Calculated properties

C7H7ClO4 [P-1, #2] | rVV10 | calculated minimum direct band gap: 2.705 eV
Zr2Te [P6_3/mmc, #194], on the lattice of Ti2Te | BLYP | density of states within about 0.2 eV of the Fermi energy: 0.466 states/eV per atom
AgLaSbF [P4/nmm, #129], -1% uniaxial strain along [001] | HSE06 | calculated minimum direct band gap: 0.272 eV
AlCuZr2 [P4/mmm, #123] | PBEsol | c13: 100.3 GPa | c33: 171.3 GPa | c44: 78.35 GPa | Poisson's ratio (Voigt–Reuss–Hill average): 0.304 | aggregate compressional wave velocity VP: 5.418 km/s | aggregate shear-wave velocity VS: 2.874 km/s
Ag5LaTe4 [C2/m, #12] | r²SCAN-L | calculated minimum direct band gap: 0.320 eV
VTaSi6C8 [Pm, #6], +3% uniaxial strain along [100] | optB88-vdW | total magnetic moment per atom: 0.06 μB/atom
AgAlSiO4 [I-4] | LDA | cell volume per atom: 12.9 Å^3/atom
monoclinic NbAlO4, +0.75% uniaxial strain along [010] | evGW0@PBEsol | calculated minimum direct band gap: 6.439 eV
VLi3O4 [P2/c, #13], on the lattice of Li3NbO4 | HSE06 | conduction-band effective mass: 3.15 mₑ
AlPt5Ti4 [P4/mmm, #123] | PET-OMat-S (machine-learned potential) | lowest Γ-point phonon frequency excluding acoustic modes (imaginary reported as negative): 43.92 1/cm
Al2CF2 [R-3m, #166] | rev-vdW-DF2 | formation energy per atom: -1.81 eV atom⁻¹
ordered Hf0.5Ti0.5O2 [Cmmm, #65], on the lattice of HfGeO4 | PBEsol | calculated band gap: 2.22 eV; vs experimental value: Hf0.5Ti0.5O2 (orthorhombic, Pbcn): optical gap = 3.42 eV (film, annealed, indirect allowed transition, XPS Hf:Ti 0.38:0.62, optical absorption)
Fe5Ge [P4/mmm, #123] | r²SCAN | c13: 111.7 GPa | c33: 280.7 GPa | c44: 73.39 GPa | largest local magnetic moment (spin contribution): 2.895 Bohr magnetons | Poisson's ratio (Voigt–Reuss–Hill average): 0.324 | aggregate compressional wave velocity VP: 5.457 km/s
AgBC4N4 [P-43m, #215], -1.6% uniaxial strain along [001] | PBEsol (remark: doubtful) | hole effective mass (harmonic mean over directions): 3.884 mₑ
HfTaSnTe6 [P3m1], -1.5% uniaxial strain along [1-100] | r²SCAN+D3(BJ) | cell volume per atom: 30.0 Å^3/atom
Y8ON [C2], +3% biaxial strain in the (010) plane | vdW-DF2 | density of states within about 0.2 eV of the Fermi energy: 1.368 states/eV per atom
Sn2Hg6Se6TeS [Imm2] | PBEsol | density of states within about 0.4 eV of the Fermi energy: 0.301 states/eV per atom
TiNiO3 [R32, #155], R32 order with 88% unlike pairs | r²SCAN (remark: not the ground state) | density: 5.141 g/cm3 | average nearest-neighbour interatomic distance: 1.955 Å | lattice parameter a: 5.003 Å | c lattice constant: 27.64 Å; vs experimental value: TiNiO3 (hexagonal, R-3): density = 5 g/cm³ (298 K)
SnFeAgSe4 [Imma, #74], -1% biaxial strain in the (001) plane | PBEsol+DMFT | calculated band gap: 0.00 eV
Pb2Pd4Mg3 [P-3m1, #164] | PBEsol (remark: without LO-TO splitting) | highest-frequency Γ mode without LO–TO splitting: 266 1/cm
MoTa3N2 [P3m1, #156], +3% biaxial strain in the (0001) plane | r²SCAN+SOC | density of states within about 0.2 eV of the Fermi energy: 0.500 states/eV per atom | strain-induced change in total energy: 19.95 meV per atom | direction-averaged in-plane stress σip (positive for tension): 8.319 GPa
ZrW3S7Te [P3m1, #156], at 2 GPa | GFN1-xTB (tight binding) | cell volume per atom: 17.7 Å^3/atom
Rh8RuOs [P2/m, #10], -1% biaxial strain in the (100) plane | r²SCAN | strain-induced change in total energy: 5.649 meV per atom | direction-averaged in-plane stress σip (positive for tension): -6.816 GPa
ZnSn5Se5Te [Pmm2, #25] | r²SCAN | density of states within about 0.4 eV of the Fermi energy: 0.087 states/eV per atom
Sn8PdAgNi4 [C2/m, #12], -3% biaxial strain in the (001) plane | HSE06 | cell volume per atom: 18.7 Å^3/atom
Ag2CrO2 [P-3m1], spins 120° spiral | PBEsol (remark: doubtful) | magnetic energy difference ΔE vs. the FM-start calculation: 19.11 meV per Cr atom
Sr5CaCd4 [P4/mmm], +1% biaxial strain in the (001) plane | PBEsol | cell volume per atom: 34.7 Å^3/atom
Cd4BeS5 [I-4, #82], +2.25% biaxial strain in the (001) plane | PET-MAD-S 1.6+D3(BJ) (machine-learned potential) | cell volume per atom: 22.5 Å^3/atom
Li2IrIn [I4/mmm, #139] | PET-OMat-S (machine-learned potential) | isotropic shear modulus μ (Hill approximation): 20.42 GPa | Young's modulus (Voigt–Reuss–Hill average): 55.80 GPa | c11: 117.7 GPa | c12: 111.2 GPa | c13: 50.16 GPa | c33: 60.67 GPa
TiCo6Al6 [Immm], +1% biaxial strain in the (001) plane | PBEsol | lattice parameter a: 4.912 Å | cell parameter along the b axis: 8.066 Å | c lattice constant: 8.277 Å | density: 5.705 g/cm3 | average nearest-neighbour interatomic distance: 2.454 Å | smallest first-neighbour distance of titanium: 2.660 Å
ordered Hf0.2Zr0.4Ti0.4O2 [R3m, #160], at 15 GPa | r²SCAN | lattice parameter a: 3.480 Å | c lattice constant: 41.74 Å | density: 7.019 g/cm3 | average nearest-neighbour interatomic distance: 2.067 Å | smallest first-neighbour distance of titanium: 1.943 Å | longest Ti bond length in the first coordination shell: 2.098 Å
Pt5CrP [P4/mmm, #123], spins ferromagnetic | PBEsol | formation energy per atom: -0.34 eV atom⁻¹